A Ca substitutional on In (Ca(In)) in rhombohedral ZnInGaO4 (No. 160) (ordered model, charge -1) was studied in DFT-PBEsol, where its separation between the calcium atom and each of its 4 nearest oxygen atoms equals 2.31 Å, its Ca–O stretching force constant for the 4 nearest O neighbors equals 2.8 eV/Å², its 5th to 6th shortest Ca–O interatomic distance equals 2.32 Å and its radial spring constant between calcium and the 5th to 6th closest oxygen atoms equals 2.6 eV/Å².

Ca on In's site in bixbyite In2O3 (Ia-3) (C2-symmetric In site, charge -1) was studied in DFT-PBEsol, where its separation between the calcium atom and each of its 2 nearest oxygen atoms equals 2.24 Å, its Ca–O stretching force constant for the 2 nearest O neighbors equals 4.2 eV/Å², its calcium–oxygen separation for the 3rd to 4th closest neighbouring oxygen atoms equals 2.31 Å, its Ca–O stretching force constant for the 3rd to 4th nearest O atoms equals 2.9 eV/Å², its 5th to 6th shortest Ca–O interatomic distance equals 2.35 Å and its radial spring constant between calcium and the 5th to 6th closest oxygen atoms equals 2.2 eV/Å².